Simulation summary

At the r2SCAN level, an added nickel atom in amorphous SiOₓ at x = 1.5 (charge +1, mean over cells' lowest sites) (remark: this method missed its lab check; the glass is a bond-switching model) shows a nearest-neighbour distance from Ni of 2.06 angstrom.

According to r2SCAN, an extra Ni atom in amorphous Zr2Al2O7 (charge +3, mean over cells' lowest sites) (remark: this method missed its lab check; a learned potential made the glass) has a nearest-neighbour distance from Ni of 1.83 angstrom.

At the r2SCAN level, Ni on Al's site at the threading mixed (a+c) dislocation in AlN [P63mc] (Burgers vector 1/3⟨11-23⟩, line along [0001], glide plane (1-100), lowest core structure found, one defect per 10.0 Å of line) shows a shortest interatomic distance from Ni in the bulk crystal (charge state -1) of 2.00 angstrom, a q_Löwdin(Ni), bulk, defect charge -1 of 1.26 e and a Hirshfeld magnetic moment of Ni in the bulk in charge state -1 of 1.59 μB.